Calculated properties

rhombohedral SnIn3Au2 (#160), neutral vacant In site (site 3 of 3), 24-atom supercell, referenced to the pure elements / RPBE (remark: doubtful: it includes the strain energy of another functional's geometry) / E_form: 0.39 eV
monoclinic Mg2GeSiN4 (#4), neutral vacant Mg site (site 1 of 2), 32-atom supercell, referenced to the pure elements / PET-OMat-S (machine-learned potential) / E_form: 5.97 eV
wurtzite cadmium(II) telluride, neutral Cd on the Te site, supercell size: 36 atoms, chemical potential limit: Cd-rich / DFT (PBE) / E_form: 1.94 eV
orthorhombic Bi2Se3 (bismuth triselenide) (#62), neutral vacant Se site (site 2 of 3), supercell size: 40 atoms, chemical potential limit: Bi-rich / r2SCAN+D4 (remark: doubtful: it includes the strain energy of another functional's geometry) / E_form: 1.06 eV
rhombohedral Ga4PtRhLi2 (#166), neutral Rh on the Li site, 32-atom supercell, referenced to the pure elements / vdW-DF2 (remark: doubtful: it includes the strain energy of another functional's geometry) / E_form: 0.46 eV
trigonal Hg6SeTe5 (#156), neutral vacant Hg site (site 2 of 6), 36-atom supercell, referenced to the pure elements / PBEsol+D3(BJ) (remark: doubtful: it includes the strain energy of another functional's geometry) / E_form: 1.72 eV
orthorhombic VNbN2 (#51), neutral Nb on the vanadium site, 32-atom supercell, referenced to the pure elements / DFT (PBEsol) (remark: doubtful: it includes the strain energy of another functional's geometry) / E_form: -0.31 eV
monoclinic ordered Ge0.25Si0.75O2 (#5), neutral F interstitial, 24-atom supercell, referenced to the pure elements / DFT (PBEsol) / E_form: 0.48 eV
hexagonal Mg7Li (#187), neutral Mg on the Li site, (0001) biaxial strain ε = +0.5%, 48-atom cell, Li-rich limit / PBE+D3(BJ) (remark: doubtful: it includes the strain energy of another functional's geometry) / E_form: 0.07 eV
monoclinic AlGa3In2N6 (#6), neutral In on the Ga site (site 1 of 3), 24-atom supercell, referenced to the pure elements / DFT (PBE) / E_form: 1.30 eV
trigonal Cd3Mg3S5Se (#156), neutral H interstitial, 36-atom supercell, referenced to the pure elements / MACE-MPA-0+D3(BJ) (machine-learned potential) / E_form: 0.82 eV
InGa4AlAs6 (P3m1), neutral As vacancy (site 1 of 6), 36-atom cell, from the pure elements / PET-OMat-S (machine-learned potential) / E_form: 2.97 eV
monoclinic ordered Mo0.25W0.75Te2 (#6), neutral vacant W site (site 1 of 3), 24-atom supercell, referenced to the pure elements / PBE+D3(BJ) / E_form: 1.78 eV
vysotskite (palladium monosulfide), neutral vacant Pd site (site 2 of 3), supercell size: 32 atoms, chemical potential limit: Pd-rich / DFT (PBEsol) (remark: doubtful: it includes the strain energy of another functional's geometry) / E_form: 2.48 eV
trigonal AlIn2N3 (#156), neutral vacant In site (site 2 of 2), 24-atom supercell, referenced to the pure elements / DFT (PBE) (remark: doubtful: it includes the strain energy of another functional's geometry) / E_form: 5.50 eV
monoclinic AlGaIn2O6 (#8), neutral vacant O site (site 1 of 6), 30-atom supercell, referenced to the pure elements / PBEsol+D3(BJ) (remark: doubtful: it includes the strain energy of another functional's geometry) / E_form: 3.81 eV